Simulation summary

RPBE on rescaled PBEsol geometries run on Cu (Fm-3m), solute Mn on the (111) surface, unreconstructed, with the B step (close-packed, with a triangular microfacet), on the vicinal (332) surface with terraces 11.7 Å wide, one Mn per 7.6 Å of step (remark: not checked against measurements; the binding is too near zero to tell its sign) finished: step binding energy (most stable step site vs. most stable terrace site, positive if the step is favored) = 0.01 eV, step energy change Δβ per unit length (Mn moved from terrace to step) = -2 meV/Å, log₁₀ of the step/terrace Boltzmann population ratio per site at 25 °C (lowest-energy site of each, dilute limit) = 0.2, log₁₀ of the step/terrace Boltzmann population ratio per site at 200 °C (lowest-energy site of each, dilute limit) = 0.2, log₁₀ of the step/terrace Boltzmann population ratio per site at 400 °C (lowest-energy site of each, dilute limit) = 0.1
GGA-PBEsol run on Mo (Im-3m), adsorbed atomic Cl on the (110) surface, unreconstructed, with the step along [1-11], on the vicinal (5 4 -1) surface with terraces 11.5 Å wide, one Cl per 8.1 Å of step (remark: not checked against measurements) finished: step binding energy (most stable step site vs. most stable terrace site, positive if the step is favored) = 0.30 eV, step energy change Δβ per unit length (Cl moved from terrace to step) = -37 meV/Å, log₁₀ of the step/terrace Boltzmann population ratio per site at 25 °C (lowest-energy site of each, dilute limit) = 5.1, log₁₀ of the step/terrace Boltzmann population ratio per site at 200 °C (lowest-energy site of each, dilute limit) = 3.2, log₁₀ of the step/terrace Boltzmann population ratio per site at 400 °C (lowest-energy site of each, dilute limit) = 2.3